DFT results

[rSCAN] Nb2Co in P-3m1: magnetic moment per atom = 0.46 μ_B/atom
[AM05] Fe3Pt8 in C2/m: magnetic moment per atom = 1.02 μ_B/atom